Calculated properties

## Pd_5 on bare Si(100)-p(2×2) featuring buckled surface dimers, no passivation, best structure from the search, no reaction with the substrate
r2SCAN+rVV10 results
remark: this method missed its lab check; an atom lies within the surface; includes the cost of raising sunken adatoms to the surface; the intact adatom is only metastable; rests on an intact structure that is metastable against reacting with the surface; the flat form isn't level
binding energy per atom against isolated adatoms (positive if bound): 0.20 eV
energy to detach one atom as an isolated adatom: 0.05 eV

## Mn_4/ZnO(10-10) (wurtzite, bare surface), best structure from the search, no reaction with the substrate
rev-vdW-DF2 results
remark: the same calculation in r2SCAN+rVV10 missed its lab check; the intact adatom is only metastable; rests on an intact structure that is metastable against reacting with the surface
binding energy per atom against isolated adatoms (positive if bound): 0.10 eV
energy to detach one atom as an isolated adatom: 0.39 eV

## 6-atom In cluster on bare β-Si₃N₄(0001), best structure from the search, no reaction with the substrate
r2SCAN+rVV10 results
remark: this method missed its lab check; the surface is metastable, as it has a lower form
binding energy per atom against isolated adatoms (positive if bound): 0.39 eV
energy to detach one atom as an isolated adatom: 0.93 eV
binding energy per atom against free atoms (positive if bound): 3.49 eV
energy to split into adsorbed clusters of 4 and 2 atoms: 0.89 eV
energy to split into adsorbed clusters of 3 and 3 atoms: 1.91 eV

## a 5-atom Zn cluster on W(110), with half a layer of O in threefold hollows (2×1), lowest form found, unreacted with the surface
GGA-PBEsol results
remark: the same calculation in r2SCAN+rVV10 missed its lab check; a larger cell may hold a lower, longer shape; the flat form isn't level
binding energy per atom against isolated adatoms (positive if bound): 0.18 eV
energy to detach one atom as an isolated adatom: 0.40 eV
energy per atom relative to the bulk metal: 0.32 eV
binding energy per atom against free atoms (positive if bound): 1.26 eV
energy to split into adsorbed clusters of 3 and 2 atoms: -0.10 eV